Simulation summary

orthorhombic CaCu2O3 (#59) | DFT-PBEsol | enthalpy of formation -1.4 eV per atom
triclinic TaVSn2Se8 (#2) | r2SCAN+D3(BJ)-ATM (remark: doubtful: it includes the strain energy of another functional's geometry) | enthalpy of formation -0.6 eV per atom
orthorhombic BaPtIn2 (#63) | PET-OMat-S (machine-learned potential) | enthalpy of formation -0.6 eV per atom
monoclinic Na2MoCl5F (#8) | DFT-r2SCAN | enthalpy of formation -1.7 eV per atom
orthorhombic Cu2HgGeTe2S2 (#31) | DFT (LDA) (remark: doubtful: it includes the strain energy of another functional's geometry) | enthalpy of formation -0.2 eV per atom
tetragonal RuRh2Pt (#119) | TM (remark: doubtful: it includes the strain energy of another functional's geometry) | enthalpy of formation 0.0 eV per atom
triclinic V9Te7Se (#1) | BEEF-vdW (remark: doubtful: it includes the strain energy of another functional's geometry) | enthalpy of formation -0.3 eV per atom
monoclinic PtTeSe4 (#12), isolated sheet, 1 layer | DFT (LDA) (remark: doubtful: it includes the strain energy of another functional's geometry) | enthalpy of formation 0.0 eV per atom
monoclinic Ga3Al2P2Sb3 (#8) | OFR2 (remark: doubtful: it includes the strain energy of another functional's geometry) | enthalpy of formation -0.3 eV per atom
tetragonal La4CoBi2 (#139) | DFT-PBEsol | enthalpy of formation -0.7 eV per atom
rhombohedral Sr3Lu4O9 (#155) | SevenNet-l3i5 (machine-learned potential) | enthalpy of formation -3.3 eV per atom
cubic ZnGaBi (#216) | SevenNet-0 (machine-learned potential) | enthalpy of formation 0.1 eV per atom
tetragonal CaScSe2 (#123) | optPBE-vdW (remark: doubtful: it includes the strain energy of another functional's geometry) | enthalpy of formation -1.8 eV per atom
monoclinic Bi3As5Se12 (#6) | DFT-PBEsol | enthalpy of formation -0.2 eV per atom
tetragonal MgLaZnIn2 (#119) | DFT-PBEsol | enthalpy of formation -0.3 eV per atom
monoclinic LaIrO5 (#15) | DFT-PBEsol (remark: doubtful) | enthalpy of formation -1.6 eV per atom
monoclinic Ta2WMo8 (#12) | DFT-PBEsol | enthalpy of formation -0.1 eV per atom
orthorhombic BaSnO3 (#62) | SevenNet-0+D3(BJ) (machine-learned potential) | enthalpy of formation -2.2 eV per atom
orthorhombic LaScAs2Te2 (#31) | DFT-PBEsol | enthalpy of formation -1.2 eV per atom
rhombohedral Ti3AgTe6 (#148) | PET-OMat-S (machine-learned potential) (remark: doubtful: it relaxed to a cell whose proportions differ from the given one's by over 8%) | enthalpy of formation -0.6 eV per atom
Co3RuCu2Al6 (I4mm) | PET-OMat-S (machine-learned potential) | enthalpy of formation -0.5 eV per atom
triclinic ZnCd3Te4 (#1) | DFT-r2SCAN (remark: doubtful: it includes the strain energy of another functional's geometry) | enthalpy of formation -0.4 eV per atom
orthorhombic SrSn2O3 (#63) | MACE-MPA-0 (machine-learned potential) | enthalpy of formation -2.0 eV per atom
cubic CrFeSi (#216) | TM | enthalpy of formation -0.2 eV per atom